Calculated properties

## second transition state in the aqueous cleavage of the Si-O bond of Si(OH)3-OB(OH)3⁻ (a cluster model of borosilicate glass) by OH⁻ with N(CH3)4⁺, 3 further explicit waters, etchant at 1 mol/L, its parts already together, associative path; at this point: Si-O breaks and H transfer
ωB97M-V/SMD//B3LYP-D4 results
Si-O Wiberg bond order (bond to the leaving group): 0.43
intrinsic atomic orbital charge on the central Si: 1.84 e
intrinsic atomic orbital charge on the leaving O: -0.81 e

## Ir(111) with a quarter monolayer of O adsorbed at fcc hollows in a (2×2) pattern, Cl atom (bonded to Mo; Cl-Mo 2.26 Å; one of 2 alike) of intact adsorbed MoCl5, at a coverage of 0.98/nm²
r2SCAN ΔSCF on r2SCAN+rVV10 geometries results
remark: its lab check passed, but had no case like this; may be in another magnetic state; at best metastable, as a reacted form is lower; a bond of the surface opens
core-level Cl 2p3/2 binding energy (from the Fermi level, calibrated to one measured line): 197.22 eV

## solid Nb(C5H15N2Si)(NtBu)(NMe2)2 (C5H15N2Si has SMILES CN(C)[N-][Si](C)(C)C), hypothetical molecular crystal, P21/c, primitive cell containing 8 f.u., structure prototype: the Ta analog
rev-vdW-DF2 results
density: 1.243 g/cm³
lattice constant along the unique axis: 33.380 Å

## Ga-Zn-O in the amorphous phase (Ga:Zn at. ratio 1:5), O atom (bonded to 2 Ga and 2 Zn; to 2 Ga and 1 Zn without the defect; 3.54 Å from the defect) at interstitial H (charge -1; as a hydroxyl; nearest metals Zn at 2.4 Å, Zn at 2.6 Å, Zn at 2.7 Å, Zn at 2.7 Å and Zn at 2.7 Å)
HSE06 on r2SCAN geometries results
remark: such values missed their lab check; a learned potential made the glass; metals trap two of the electrons, and in HSE06 such forms are almost never as stable as charge +1; includes a lasting rearrangement of the glass
quadrupole coupling C_Q of ¹⁷O: 3.56 MHz